According to DFT-PBEsol, trigonal CaMg2Sb2 in P-3m1 has a harmonic mean of the directional hole effective masses of 0.207 m0.
According to DFT-PBEsol, Y3LuGa2B2 in Cm has a bulk modulus B0 of 87 GPa.
At the DFT-r2SCAN level, orthorhombic BaScAgS2Se in Cmcm (under 1 GPa pressure) shows a lowest optical-branch frequency at the BZ center (negative for an imaginary mode) of 43.75 1/cm, an ε∞ (isotropic average) of 6.891 and a polarization-averaged long-wavelength refractive index of 2.625.
According to DFT-r2SCAN, rhombohedral Hg5SSeTe3 in R3m (uniaxial [0001] strain of -1%) (remark: without LO-TO splitting) has a maximum zone-center phonon frequency (no LO-TO splitting) of 242 1/cm.